With ωB97M-V/SMD//B3LYP-D4 with no outer waters, we obtain for the formation of [ZnI₂(H₂O)₂] from [ZnI(H₂O)₅]⁺ and I⁻ in aqueous solution with release of 3 H₂O (remark: this method missed its lab check; the method's mean absolute error on like measurements is 9.3 log units) a log10 of the stability constant at 25 °C of 6.4 and a standard Gibbs free energy of reaction at 25 °C of -36.5 kJ mol⁻¹.
Calculations on the formation of [Ti(C₂H₆O₇P₂)(H₂O)₄]⁺ from [Ti(H₂O)₆]³⁺ and C₂H₆O₇P₂²⁻ in aqueous solution with release of 2 H₂O (ligand, in any protonation state: 1-hydroxyethane-1,1-diphosphonate) with LC-ωPBE-D3(BJ)/SMD//B3LYP-D4 with no outer waters (remark: the same calculation in ωB97M-V/SMD missed its lab check; the method's mean absolute error on like measurements is 10.4 log units) yield a log10 of the stability constant at 25 °C of 25.2.
With ωB97M-V/C-PCM//B3LYP-D4 with no outer waters, we obtain for [Ni(H₂O)₆]²⁺ + C₆H₁₈N₄ = [Ni(C₆H₁₈N₄)(H₂O)₂]²⁺ + 4 H₂O (aqueous) (ligand, in any protonation state: triethylenetetramine) (remark: the same calculation in ωB97M-V/SMD missed its lab check) a log10 of the stability constant at 25 °C of 32.8.
With PBE0-D3(BJ)/SMD//B3LYP-D4 with no outer waters, we obtain for the aqueous equilibrium [Ru(C6H5N3)(H2O)5]³⁺ + C6H5N3 ⇌ [Ru(C6H5N3)2(H2O)4]³⁺ + H2O (ligand, in any protonation state: benzotriazole) (remark: the same calculation in ωB97M-V/SMD missed its lab check; the method's mean absolute error on like measurements is 10.0 log units) a log10 of the stability constant at 25 °C of 8.1.
Calculations on the complexation equilibrium [Mn(H₂O)₆]²⁺ + I⁻ ⇌ [MnI(H₂O)₅]⁺ + H₂O in water with ωB97M-V/SMD//B3LYP-D4 with 12 explicit outer waters (remark: this method missed its lab check; the method's mean absolute error on like measurements is 2.5 log units) yield a log10 of the stability constant at 25 °C of -1.3 and a standard Gibbs free energy of reaction at 25 °C of 7.6 kJ mol⁻¹.
Calculations on the aqueous equilibrium [Mo(H2O)6]³⁺ + HPO4²⁻ ⇌ [Mo(HPO4)(H2O)5]⁺ + H2O (ligand, in any protonation state: phosphate) with r2SCAN-D4/SMD//B3LYP-D4 with 12 explicit outer waters (remark: the same calculation in ωB97M-V/SMD missed its lab check; the method's mean absolute error on like measurements is 2.9 log units) yield a log10 of the stability constant at 25 °C of 6.5.
Calculations on the formation of [Mn(C₆H₅O₇)(H₂O)₃] and 3 H₂O from aqueous [Mn(H₂O)₆]³⁺ and C₆H₅O₇³⁻ (ligand, in any protonation state: citrate) with LC-ωPBE-D3(BJ)/SMD//B3LYP-D4 with no outer waters (remark: the same calculation in ωB97M-V/SMD missed its lab check; the method's mean absolute error on like measurements is 10.4 log units) yield a log10 of the stability constant at 25 °C of 46.2.
With PBE0-D3(BJ)/SMD//B3LYP-D4 with no outer waters, we obtain for the formation of [Ce(C₇H₄O₃)(H₂O)₆]⁺ from [Ce(H₂O)₈]³⁺ and C₇H₄O₃²⁻ in aqueous solution with release of 2 H₂O (ligand, in any protonation state: salicylate) (remark: the same calculation in ωB97M-V/SMD missed its lab check; the method's mean absolute error on like measurements is 10.0 log units) a log10 of the stability constant at 25 °C of 20.1.
With ωB97M-V/SMD//B3LYP-D4 with 12 explicit outer waters, we obtain for the aqueous equilibrium [Sn(H2O)5]²⁺ + I⁻ ⇌ [SnI(H2O)5]⁺ (remark: this method missed its lab check; the method's mean absolute error on like measurements is 2.5 log units) a log10 of the stability constant at 25 °C of -4.0 and a standard Gibbs free energy of reaction at 25 °C of 22.7 kJ mol⁻¹.
Calculations on the aqueous complexation reaction [Rh(H₂O)₆]³⁺ + C₃H₃N₂⁻ = [Rh(C₃H₄N₂)(OH)(H₂O)₄]²⁺ + H₂O (ligand, in any protonation state: imidazole) with r2SCAN-D4/SMD//B3LYP-D4 with 12 explicit outer waters (remark: the same calculation in ωB97M-V/SMD missed its lab check; the method's mean absolute error on like measurements is 2.9 log units) yield a log10 of the stability constant at 25 °C of 24.7.
With PBE0-D3(BJ)/SMD//B3LYP-D4 with no outer waters, we obtain for the aqueous-phase reaction of [Fe(C₂H₃O₂)₂(H₂O)₄]⁺ with C₂H₃O₂⁻ giving [Fe(C₂H₃O₂)₃(H₂O)₃] + H₂O (ligand, in any protonation state: acetate) (remark: the same calculation in ωB97M-V/SMD missed its lab check; the method's mean absolute error on like measurements is 10.0 log units) a log10 of the stability constant at 25 °C of 10.2.
Calculations on the reaction [VO(H₂O)₅]²⁺ + C₆H₅O₇³⁻ ⇌ [VO(C₆H₅O₇)(H₂O)₂]⁻ + 3 H₂O in aqueous solution (ligand, in any protonation state: citrate) with r2SCAN-D4/SMD//B3LYP-D4 with no outer waters (remark: the same calculation in ωB97M-V/SMD missed its lab check; the method's mean absolute error on like measurements is 10.1 log units) yield a log10 of the stability constant at 25 °C of 32.2.
With r2SCAN-D4/SMD//B3LYP-D4 with no outer waters, we obtain for the binding of Br⁻ to [Hg(H₂O)₆]²⁺ in water to give [HgBr(H₂O)₄]⁺ and 2 H₂O (remark: the same calculation in ωB97M-V/SMD missed its lab check; the method's mean absolute error on like measurements is 10.1 log units) a log10 of the stability constant at 25 °C of 19.0.
Calculations on the aqueous equilibrium [Pt(C2H4NO2)(H2O)2]⁺ + C2H4NO2⁻ ⇌ [Pt(C2H4NO2)2] + 2 H2O (ligand, in any protonation state: glycinate) with ωB97M-V/SMD//B3LYP-D4 with 12 explicit outer waters (remark: this method missed its lab check; the method's mean absolute error on like measurements is 2.5 log units) yield a log10 of the stability constant at 25 °C of 13.8 and a standard Gibbs free energy of reaction at 25 °C of -78.6 kJ mol⁻¹.
With PBE0-D3(BJ)/SMD//B3LYP-D4 with 12 explicit outer waters, we obtain for the aqueous equilibrium [Ni(C2H4NO2)2(H2O)2] + C2H4NO2⁻ ⇌ [Ni(C2H4NO2)3]⁻ + 2 H2O (ligand, in any protonation state: glycinate) (remark: the same calculation in ωB97M-V/SMD missed its lab check; the method's mean absolute error on like measurements is 3.3 log units) a log10 of the stability constant at 25 °C of 7.8.
Calculations on the formation of the neutral complex [Pb(HPO₄)(H₂O)₄] from [Pb(H₂O)₆]²⁺ and HPO₄²⁻ with release of 2 H₂O in aqueous solution (ligand, in any protonation state: phosphate) with PBE0-D3(BJ)/SMD//B3LYP-D4 with no outer waters (remark: the same calculation in ωB97M-V/SMD missed its lab check; the method's mean absolute error on like measurements is 10.0 log units) yield a log10 of the stability constant at 25 °C of 14.5.
Calculations on the aqueous ligand substitution [In(C₂H₈N₂)₂(H₂O)₂]³⁺ + C₂H₈N₂ → [In(C₂H₈N₂)₃]³⁺ + 2 H₂O (ligand, in any protonation state: ethylenediamine) with ωB97M-V/SMD//B3LYP-D4 with no outer waters (remark: this method missed its lab check; the method's mean absolute error on like measurements is 9.3 log units) yield a log10 of the stability constant at 25 °C of 12.8 and a standard Gibbs free energy of reaction at 25 °C of -73.1 kJ mol⁻¹.
With ωB97M-V/SMD//B3LYP-D4 with 12 explicit outer waters, we obtain for the aqueous equilibrium [Pd(C2H3N3)(H2O)3]²⁺ + C2H3N3 ⇌ [Pd(C2H3N3)2(H2O)2]²⁺ + H2O (ligand, in any protonation state: 1,2,4-triazole) (remark: this method missed its lab check; the method's mean absolute error on like measurements is 2.5 log units) a log10 of the stability constant at 25 °C of 9.5 and a standard Gibbs free energy of reaction at 25 °C of -54.1 kJ mol⁻¹.
With PBE0-D3(BJ)/SMD//B3LYP-D4 with no outer waters, we obtain for the reaction of [Ru(C₂H₃N₃)(H₂O)₅]²⁺ with C₂H₃N₃ in water to give [Ru(C₂H₃N₃)₂(H₂O)₄]²⁺ and H₂O (ligand, in any protonation state: 1,2,4-triazole) (remark: the same calculation in ωB97M-V/SMD missed its lab check; the method's mean absolute error on like measurements is 10.0 log units) a log10 of the stability constant at 25 °C of 7.9.
Calculations on the reaction [Fe(NO₃)(H₂O)₅]⁺ + NO₃⁻ ⇌ [Fe(NO₃)₂(H₂O)₃] + 2 H₂O in aqueous solution (ligand, in any protonation state: nitrate) with ωB97M-V/SMD//B3LYP-D4 with no outer waters (remark: this method missed its lab check; the method's mean absolute error on like measurements is 9.3 log units) yield a log10 of the stability constant at 25 °C of 2.8 and a standard Gibbs free energy of reaction at 25 °C of -16.0 kJ mol⁻¹.
With r2SCAN-D4/SMD//B3LYP-D4 with no outer waters, we obtain for the aqueous equilibrium [Mo(H2O)6]³⁺ + C4H4O6²⁻ ⇌ [Mo(C4H4O6)(H2O)3]⁺ + 3 H2O (ligand, in any protonation state: L-tartrate) (remark: the same calculation in ωB97M-V/SMD missed its lab check; the method's mean absolute error on like measurements is 10.1 log units) a log10 of the stability constant at 25 °C of 18.6.
With LC-ωPBE-D3(BJ)/SMD//B3LYP-D4 with no outer waters, we obtain for the aqueous ligand substitution [Fe(H₂O)₆]³⁺ + C₄H₁₃N₃ → [Fe(C₄H₁₄N₃)(OH)(H₂O)₃]³⁺ + 2 H₂O (ligand, in any protonation state: diethylenetriamine) (remark: the same calculation in ωB97M-V/SMD missed its lab check; the method's mean absolute error on like measurements is 10.4 log units) a log10 of the stability constant at 25 °C of 31.3.